HSE06 gives the (110) surface of Ru2Co2CuAl5 in P4/mmm (8.4 Å film) (remark: doubtful: it includes the strain energy of another functional's geometry) an E_surf of 2.17 J/m^2.
vdW-DF-C09 predicts that the (110) GaZn3Cu surface in Cmcm (8.1 Å film) (remark: doubtful: it includes the strain energy of another functional's geometry) has an E_surf of 1.49 J/m^2.
HISS gives the (110) AgKCsSb surface in Ama2 (12.8 Å film) (remark: doubtful: it includes the strain energy of another functional's geometry) an E_surf of 0.51 J/m^2.
HSE06 predicts that the (100) Mn2Rb3Br7 surface in I4/mmm (7.9 Å film) (remark: not the ground state) has an E_surf of 0.14 J/m^2.
MEAM (force field) predicts that the (001) surface of MnFe3Ni2 in C2/m (5.2 Å film) has an E_surf of 2.08 J/m^2.
vdW-DF2 predicts that the (110) Pt5Ru3 surface in P4/mmm (9.6 Å film) (remark: doubtful: it includes the strain energy of another functional's geometry) has an E_surf of 1.55 J/m^2.
LDA gives the (100) Y3GeC surface in Cmcm (5.5 Å film) (remark: doubtful: it includes the strain energy of another functional's geometry) an E_surf of 1.59 J/m^2.
PET-OMAD-S (machine-learned potential) predicts that the (10-10) Al6ZnAg3 surface in P-3m1 (10.2 Å film) has an E_surf of 0.93 J/m^2.
HSE06 gives the (010) Ag2GeSSe2 surface in Cmc21 (10.7 Å film) an E_surf of 0.20 J/m^2.
r2SCAN+SOC predicts that the (110) InAg4Sc5 surface in P4/mmm (7.2 Å film) (remark: doubtful: it includes the strain energy of another functional's geometry) has an E_surf of 1.23 J/m^2.
LDA gives the (100) surface of Sr4Bi2O in I4mm (12.4 Å film) (remark: doubtful: it includes the strain energy of another functional's geometry) an E_surf of 0.89 J/m^2.
PBEsol gives the (010) CdAg2SiSeTe3 surface in Cm (4.4 Å film) an E_surf of 0.31 J/m^2.
PBEsol predicts that the (001) Al2Zn4Sc3 surface in C2/m (14.5 Å film) has an E_surf of 1.30 J/m^2.
optB86b-vdW gives the (010) ZnHgCdSe3 surface in Cm (8.4 Å film) (remark: doubtful: it includes the strain energy of another functional's geometry) an E_surf of 0.38 J/m^2.
LDA predicts that the (010) In3NAsSb surface in Cm (4.1 Å film) (remark: doubtful: it includes the strain energy of another functional's geometry) has an E_surf of 0.52 J/m^2.
PBEsol gives the (110) RhMo surface in P4/mmm (7.7 Å film) an E_surf of 3.22 J/m^2.